{"compound": "Mn_2/ZnO(101̄0) (wurtzite, bare surface)", "system": "lowest-energy structure found, unreacted with the surface", "method": "r2SCAN+rVV10", "remark": "this method missed its lab check", "cluster binding energy per atom with respect to atoms in vacuum (> 0 if bound) [eV]": 2.64}
{"compound": "a 6-atom Mn cluster on monolayer 1T-HfS2", "system": "lowest form found, unreacted with the surface", "method": "HSE06+D3(BJ)//r2SCAN+rVV10", "remark": "the same calculation in r2SCAN+rVV10 missed its lab check", "cluster binding energy per atom with respect to atoms in vacuum (> 0 if bound) [eV]": 1.90, "binding energy relative to separate adsorbed clusters of 4 and 2 atoms (positive if bound) [eV]": 0.28}
{"compound": "α-Al₂O₃(0001)-supported Nb_4 cluster (bare support)", "system": "lowest-energy structure found, unreacted with the surface", "method": "rev-vdW-DF2", "remark": "the same calculation in r2SCAN+rVV10 missed its lab check; the program warned about an electronic state; the flat form isn't level", "cluster binding energy per atom with respect to atoms in vacuum (> 0 if bound) [eV]": 5.23}
{"compound": "a 4-atom Sn cluster on monolayer WS2", "system": "lowest form found, unreacted with the surface", "method": "PBEsol", "remark": "the same calculation in r2SCAN+rVV10 missed its lab check; the program warned about an electronic state; the flat form isn't level", "cluster binding energy per atom with respect to atoms in vacuum (> 0 if bound) [eV]": 2.63}
{"compound": "Ru_4 cluster on 1L-MoTe₂", "system": "lowest-energy structure found, unreacted with the surface", "method": "HSE06+D3(BJ)//r2SCAN+rVV10", "remark": "the same calculation in r2SCAN+rVV10 missed its lab check; rests on an intact structure that is metastable against reacting with the surface; the flat form isn't level", "cluster binding energy per atom with respect to atoms in vacuum (> 0 if bound) [eV]": 3.46, "binding energy relative to separate adsorbed clusters of 2 and 2 atoms (positive if bound) [eV]": 2.65}